{"compound": "NaAlBiH", "space_group": "P63mc, hexagonal", "method": "PBEsol", "directional harmonic mean hole mass ⟨1/mh*⟩⁻¹ [m_0]": 0.143, "Voigt–Reuss–Hill shear modulus [GPa]": 16.12, "Young's modulus E in the Hill approximation [GPa]": 39.93, "elastic stiffness coefficient c11 [GPa]": 65.37, "elastic stiffness coefficient c12 [GPa]": 22.31}
{"compound": "Pd3Cu2AuIn6", "space_group": "R-3, rhombohedral", "method": "PBEsol", "cell volume per atom [Å^3/atom]": 20}
{"compound": "Ti4ZrN4", "space_group": "I4/m, tetragonal", "system": "(001) plane strained biaxially by -3%", "method": "PBEsol", "cell volume per atom [Å^3/atom]": 10}
{"compound": "Ca2Pt3Ag", "space_group": "R-3m, rhombohedral", "method": "r2SCAN", "ρ × λ parallel to the c axis [10⁻¹⁶ Ω m²]": 16.74}
{"compound": "BeHgZn2Te4", "space_group": "P-4m2, tetragonal", "method": "SevenNet-l3i5 (machine-learned potential)", "cell volume per atom [Å^3/atom]": 30}
{"compound": "NaMgSb", "space_group": "P4/nmm, tetragonal", "method": "HSE06", "calculated VBM–CBM gap [eV]": 1.6}
{"compound": "V2MoTe6", "space_group": "C2/m, monoclinic", "method": "PBEsol+DMFT", "highest long-lived on-site d-electron moment in the paramagnetic (PM) phase [μ_B]": 0.301, "maximum equal-time d-shell moment [μ_B]": 1.933, "quasi-particle mass in units of the bare band mass": 1.238}
{"compound": "Sc2HfSnC", "space_group": "P4/mmm, tetragonal", "method": "PBEsol", "remark": "without LO-TO splitting", "highest optical phonon frequency at Γ [1/cm]": 561}
{"compound": "Cd4HgS3Te2", "space_group": "R3m, rhombohedral", "system": "[11-20]–[1-100] shear strain: +6.75%", "method": "Stillinger-Weber (force field)", "lowest zone-center optical phonon frequency (negative if imaginary) [1/cm]": 34.70}
{"compound": "YFI2", "space_group": "P63/mmc", "system": "-1.5% biaxial strain in the (11-20) plane", "method": "r2SCAN+D3(BJ)", "lowest zone-center optical phonon frequency (negative if imaginary) [1/cm]": 17.59}
{"compound": "TaNb2Bi3", "space_group": "I41md, tetragonal", "method": "WC", "calculated VBM–CBM gap [eV]": 0.0}
{"compound": "Al2PAs", "space_group": "P21/m", "method": "LDA", "Voigt–Reuss–Hill shear modulus [GPa]": 39.71, "Young's modulus E in the Hill approximation [GPa]": 101.1, "Voigt-Reuss-Hill Poisson ratio ν_VRH": 0.273, "Vickers hardness (empirical model) [GPa]": 5.996, "aggregate compressional wave velocity VP [km/s]": 6.471}
{"compound": "Li6YLuAs4", "space_group": "C2/m, monoclinic", "method": "AM05", "remark": "doubtful: it includes the strain energy of another functional's geometry", "formation energy per atom [eV per atom]": -1.0}
{"compound": "RbK2TlBr4", "space_group": "P2/m", "system": "on the lattice of RbK2TlCl4", "method": "PBEsol", "calculated VBM–CBM gap [eV]": 3.5}
{"compound": "InB2As2Sb", "space_group": "Imm2, orthorhombic", "method": "PET-OMAD-S (machine-learned potential)", "formation energy per atom [eV per atom]": 0.2}
{"compound": "CaOF", "space_group": "C2/m", "method": "PBEsol", "formation energy per atom [eV per atom]": -3.0}
{"compound": "Ca2ZrFeO6", "space_group": "Fm-3m", "method": "MS-B86bl", "remark": "doubtful", "cell volume per atom [Å^3/atom]": 12}
{"compound": "HfMo2N2", "space_group": "Immm, orthorhombic", "method": "PBEsol", "remark": "without LO-TO splitting", "highest optical phonon frequency at Γ [1/cm]": 597}
{"compound": "Mg2HgSSe2", "space_group": "P3m1, trigonal", "method": "N12", "compression modulus [GPa]": 50}
{"compound": "L12 TaIr3", "space_group": "Pm-3m", "system": "at 8 GPa", "method": "PBEsol", "N(E) within ~0.2 eV of EF [states/eV per atom]": 0.349, "average vF [10⁵ m/s]": 6.296}
{"compound": "Y3ScC2Se2", "space_group": "P3m1, trigonal", "method": "PET-OMat-S (machine-learned potential)", "Voigt–Reuss–Hill shear modulus [GPa]": 68.78, "Young's modulus E in the Hill approximation [GPa]": 167.8, "elastic stiffness coefficient c11 [GPa]": 187.3, "elastic stiffness coefficient c12 [GPa]": 56.19, "elastic stiffness coefficient c13 [GPa]": 51.26, "elastic stiffness coefficient c33 [GPa]": 208.0}
{"compound": "Nb3Ru", "space_group": "Fm-3m, cubic", "system": "at 5 GPa", "method": "AM05", "lowest zone-center optical phonon frequency (negative if imaginary) [1/cm]": 205.2}
{"compound": "Mg3CdF8", "space_group": "Immm, orthorhombic", "method": "PET-MAD-S 1.6 (machine-learned potential)", "cell volume per atom [Å^3/atom]": 12}
{"compound": "MgCdSe2", "space_group": "P-4m2, tetragonal", "system": "(100) plane strained biaxially by -1.5%", "method": "HISS", "calculated VBM–CBM gap [eV]": 2.7}